DFT results

According to HISS, a near-interface Ga vacancy, SiO2 on (1-100) GaN (3.4 Å into the GaN from interface 2, at a site bonded to 4 N, Fermi level at the VBM of GaN, against α-Ga) (remark: one site in one model; the defect moves or rebonds away from this site; a hybrid's energy for a metal is a doubtful reference; not checked against measurements) has a defect formation energy in charge state +3 of 4.80 eV and a defect formation energy in charge state +2 of 6.19 eV.

According to HSE06 (relaxed in HSE06), O-site vacancy in 5:1 In:Si amorphous oxide (cation atomic ratio) (site-averaged, EF at the CBM, relative to ½O2) (remark: a learned potential made the glass; not checked against measurements; some of its traps are shallow in r2SCAN, and may ionise in a larger cell) has a formation energy in charge state 0 of 3.76 eV.

According to rev-vdW-DF2, HCOO adsorbed on Mo(321) precovered with 5.4 I per nm² (1.11 nm² cell) (remark: this method missed its lab check on clean surfaces; the layer rearranges into a higher form than its reference, and a lower one may exist) has a formation energy (gas-phase references: H2O, CH4, H2) of 0.75 eV and an adsorption energy difference from the bare surface (positive if weaker) of 1.18 eV.

According to RPBE//rev-vdW-DF2, single H atom on RhAl(110) (Al/Rh termination) with 15.8 preadsorbed Al per nm² (surface cell area 1.01 nm²) (remark: the same calculation in rev-vdW-DF2 missed its lab check on clean surfaces; the surface itself rearranges) has an energy of formation from H2(g) of -0.07 eV and an adsorption energy difference from the bare surface (positive if weaker) of 0.29 eV.